Simulation summary

Zn/Mo co-substituted wurtzite AlN with cation-site fractions of 25% Zn and 8.33% Mo, stress-free, one quasi-random Al32Zn12Mo4N48 cell by r2SCAN+rVV10 (remark: not checked against measurements) => lattice constant a 3.169 Å, lattice constant c 5.074 Å
amorphous mixed oxide of indium, gallium and zinc in the atomic proportions 2:1:1, In atom (bonded to 5 O; 2.80 Å from the defect) at an O vacancy holding one H (charge -1; as H on metal; the missing O was bonded to 2 In and 1 Ga; nearest metals Ga at 1.5 Å, In at 1.7 Å, In at 2.3 Å, Ga at 3.8 Å and In at 3.9 Å) by r2SCAN (remark: not checked against measurements; a learned potential made the glass; metals trap two of the electrons, and in HSE06 such forms are almost never as stable as charge +1; without the cell's charged background, about 0.2 eV higher per unit of positive charge; with the core hole its sign may differ) => initial-state In 1s binding-energy shift (relative to its element's mean in the defect-free film) 0.11 eV, initial-state In 1s binding-energy shift (relative to the same atom without the defect) 0.11 eV
wurtzite Ga₀.₇₅Sc₀.₂₅N doped with O (12.5% of anion sites), charge-compensated by cation vacancies (4.17% of cation sites), stress-free, one quasi-random Ga34Sc12N42O6 cell by r2SCAN+rVV10 (remark: not checked against measurements) => electromechanical coupling kt² 8.1 %
amorphous HfO₂ surface bearing 6.7 OH groups per nm², reaction O-[C3H9Si]* + Hf(NMe2)4 → O-Hf(NMe2)3* + [C3H9Si]NMe2 (Hf(NMe2)4 = tetrakis(dimethylamido)hafnium) at a full inhibitor layer of (diethylamino)trimethylsilane (bound by SiMe3(NEt2) + H* → SiC3H9* + C4H11N; 2.5 per nm²), less one molecule per cell,, 1.19 nm² cell by HSE06-D3(BJ)//r2SCAN+rVV10 (remark: not checked against measurements; one patch of a glass that a learned potential made; other bonds change too) => reaction energy (from the separated reactants to the adsorbed products) -1.44 eV, reaction energy (from the separated reactants to the separated products) -0.56 eV
β-Ga2O3 in C2/m, Cr on Ga's site, in its lowest form at each charge by HSE06 (remark: not checked against measurements) => relaxation volume (charge +2, Fermi level at the valence band top) 1.3 Å³, relaxation volume (charge +2, Fermi level at the conduction band bottom) 16.1 Å³
the reaction CHCCCH2CHCO* → CHCH2CCCH* + CO* on Rh(211) by harmonic transition-state theory on RPBE//rev-vdW-DF2 => log10 of the forward rate constant in s⁻¹ (200 °C) 9.6, log10 of the forward rate constant in s⁻¹ (300 °C) 10.3, log10 of the forward rate constant in s⁻¹ (400 °C) 10.7, log10 of the backward rate constant in s⁻¹ (300 °C, per site at unit coverages) 5.0
InGaZnO₄ (IGZO) in P2/m, defect pair of Mg on the Zn site and Sn on the In site, Ga and Zn ordered in rows, charge +1, on the In site with 6 O at 2.17 to 2.23 Å, atom: Sn with 6 O at 2.08 to 2.13 Å, part of the defect by HSE06 ΔSCF on r2SCAN geometries (remark: such values missed their lab check, which had only other elements) => core-level Sn 3d binding-energy shift (relative to Sn on Ga's site at charge +1) -0.31 eV
clean Si(001)-2×1, band of the Si-H stretch of SiH3 bonded to Si (mixed with the symmetric Si-H stretch of SiH2 bonded to Ge and Si; 3 modes per cell) at the reacting site after the step Si2H6(g) → Si2H5* + H* (at neighbouring atoms of two dimers in one row (bare Si and bare Ge)), 2.4 nm² cell by PBEsol (remark: the product may have lower forms) => harmonic wavenumber (intensity-weighted mean) 2084 cm-1